Calculated properties

| Crystal | Symmetry | System | Theory | Remark | Result |
|---|---|---|---|---|---|
| Ca$_2$RuIrSn$_4$ | Amm2, orthorhombic | Fe-on-Ir substitution (FeIr), 1 in 4 | r2SCAN | - | cell parameter a 7.571 angstrom; b-axis lattice constant 4.303 angstrom; length of lattice vector c 10.97 angstrom; average distance from the dopant site to its 9 nearest neighbors 2.902 angstrom; lattice volume change on a per-atom basis 0.115 % |
| (10$\bar{1}$0) BaRh$_2$Sb surface | R$\bar{3}$m, rhombohedral | 5.2 Å film | MACE-MPA-0 (machine-learned potential) | - | surface energy σ 0.75 J/m² |
| AgCo$_2$GaF$_8$ | Cmmm, orthorhombic | - | r2SCAN | not the ground state | highest spin magnetic moment among all atomic sites 2.685 μB |
| Ba$_3$Ru$_2$NiO$_9$ | P$\bar{3}$m1, trigonal | neutral vacant Ba site (VBa) (site 2 of 2), 30-atom cell, from the pure elements | PBEsol | not the ground state; doubtful | formation enthalpy 6.77 eV |
| TlPdF$_3$ | Pm$\bar{3}$m, cubic | neutral F interstitial (F$_\text{i}$), 40-atom cell | OFR2 | - | density of states within about 0.4 eV of the Fermi energy 0.285 states/eV per atom |
| Mg$_5$LaY$_2$ | I4/mmm, tetragonal | neutral La on the Y site (LaY), 40-atom cell, from the pure elements | SevenNet-0 (machine-learned potential) | - | formation enthalpy 0.03 eV |
| ordered AlP$_{0.5}$As$_{0.5}$ | P$\bar{4}$m2, tetragonal | Si-on-As substitution (SiAs), 1 in 8 | r2SCAN | doubtful | total spin magnetic moment of the cell 0.333 μB; highest spin magnetic moment among all atomic sites 0.062 μB |
| Lu$_2$Sc$_4$Zn$_5$Si | C2/m, monoclinic | - | MACE-MPA-0 (machine-learned potential) | - | E$_{form}$ -0.42 eV atom⁻¹ |
| ordered SrS$_{0.25}$Se$_{0.75}$ | P2/c, monoclinic | - | r2SCAN | doubtful | electron effective mass 0.40 m₀ |
| (010) CoIn$_2$ surface | Fddd, orthorhombic | 4.7 Å film | PBEsol+DMFT | - | largest long-lived d-shell local moment in the paramagnetic state 0.527 μB; highest instantaneous on-site magnetic moment of the d electrons 1.473 μB; effective mass enhancement 1.745 |
| TaNb2Mo3 | Pmma | (001) surface, 9.6 Å film | r2SCAN+SOC | doubtful: it includes the strain energy of another functional's geometry | surface energy σ 3.50 J/m² |
| MgAu6Zn5 | Immm | - | HSE06 | doubtful: it includes the strain energy of another functional's geometry | E$_{form}$ -0.31 eV atom⁻¹ |
| SrNi2Ge | R-3m | (11-20) surface, 8.2 Å film | PBEsol | - | vacuum work function 3.56 eV |
| Pb3SSeTe | C2/m, No. 12 | (100) surface plane, 13.0 Å thick | optB86b-vdW | - | electron affinity 3.92 eV |
| Zr4SnC2Sb | P-6m2 | - | BEEF-vdW | - | density of states within about 0.4 eV of the Fermi energy 0.437 states/eV per atom |
| TiW3 | Fm-3m | (110) surface, 11.1 Å film | mBEEF | - | density of states within about 0.2 eV of the Fermi energy 0.851 states/eV per atom |